Calculated properties

DFT (r2SCAN) run on Pt4Sb4Zr3 (space group I-42m), V_{Sb}[0] defect (8-fold site), supercell of 33 atoms (remark: doubtful: the moment doesn't fit the electron count, so bands are partly filled on this k-mesh) finished: total spin magnetic moment of the cell = 0.629 μB, highest spin magnetic moment among all atomic sites = 0.067 μB
DFT-PBEsol run on GeSe4Sr2 (space group Ama2), I_{Se} defect (3-fold site), 1 out of 16 (remark: doubtful: the moment doesn't fit the electron count, so bands are partly filled on this k-mesh) finished: total spin magnetic moment of the cell = 0.833 μB, highest spin magnetic moment among all atomic sites = 0.164 μB
rVV10 run on titanium trisulfide (TiS3) (space group P2_1/m), Cu_{Ti} defect, 1 out of 8 (remark: doubtful: the moment doesn't fit the electron count, so bands are partly filled on this k-mesh) finished: total spin magnetic moment of the cell = 0.546 μB, highest spin magnetic moment among all atomic sites = 0.072 μB
DFT-PBEsol run on AcLi2NaP2 (space group P-3m1), H_{i}[0] defect, supercell of 54 atoms (remark: doubtful: the moment doesn't fit the electron count, so bands are partly filled on this k-mesh) finished: total spin magnetic moment of the cell = 0.750 μB, highest spin magnetic moment among all atomic sites = 0.131 μB
SCAN+rVV10 run on Cd7MgO8 (space group P3m1), Cu_{Cd} defect (site 1 of 3), x_Cu = 7.14% finished: total spin magnetic moment of the cell = 1.062 μB, highest spin magnetic moment among all atomic sites = 0.726 μB
AM05 run on Ba3V2O8 (space group R-3m), As substituting for O (5-fold site), 1 in 16 finished: total spin magnetic moment of the cell = 1 μB, highest spin magnetic moment among all atomic sites = 0.613 μB
DFT-PBEsol run on LiTaRuSi (space group F-43m), neutral Si-on-Ru antisite, 32-atom cell (remark: doubtful) finished: total spin magnetic moment of the cell = 0.190 μB, highest spin magnetic moment among all atomic sites = 0.019 μB
DFT (r2SCAN) run on magnesium orthotitanate (Mg2TiO4) (space group P4_122), Sb_{Mg} defect (4-fold site), 1 out of 8 finished: total spin magnetic moment of the cell = 1.001 μB, highest spin magnetic moment among all atomic sites = 0.425 μB
v2-sregTM run on Cl5Cs2NbO (space group I4mm), V_{Cs}[0] defect, supercell of 36 atoms finished: total spin magnetic moment of the cell = 1.006 μB, highest spin magnetic moment among all atomic sites = 0.174 μB
DFT-PBEsol run on titanium orthosilicate (TiSiO4) (space group F-43m), Al_{Ti} defect, 1 out of 4 finished: total spin magnetic moment of the cell = 0.999 μB, highest spin magnetic moment among all atomic sites = 0.109 μB
AM05 run on nickel tantalate (NiTa2O6) (space group P4_2/mnm), Mn_{Ni} defect, 1 out of 4 (remark: doubtful: the moment doesn't fit the electron count, so bands are partly filled on this k-mesh) finished: total spin magnetic moment of the cell = 10.81 μB, highest spin magnetic moment among all atomic sites = 4.345 μB
DFT (r2SCAN) run on HfO4V (space group P2/c), Li_{i}[0] defect, supercell of 24 atoms finished: total spin magnetic moment of the cell = 5 μB, highest spin magnetic moment among all atomic sites = 1.294 μB
DFT (r2SCAN) run on CrIn2O8Sb (space group Cmmm), Cl_{O} defect (next to 1 Cr), 1 out of 16 finished: total spin magnetic moment of the cell = 3 μB, highest spin magnetic moment among all atomic sites = 1.674 μB
DFT-PBEsol run on Au2CsK3Sb2 (space group Pm), V_{K}[0] defect (site 2 of 3), supercell of 32 atoms finished: total spin magnetic moment of the cell = 1 μB, highest spin magnetic moment among all atomic sites = 0.072 μB
DFT (r2SCAN) run on AsGa3P2 (space group P6_3mc), Hg_{Ga} defect (next to 1 As and 3 P), 1 out of 24 (remark: doubtful: the moment doesn't fit the electron count, so bands are partly filled on this k-mesh) finished: total spin magnetic moment of the cell = 0.556 μB, highest spin magnetic moment among all atomic sites = 0.075 μB
BEEF-vdW run on Bi2S3O12 (space group C2/c), Ge substituting for Bi, 1 in 4 finished: total spin magnetic moment of the cell = 0.999 μB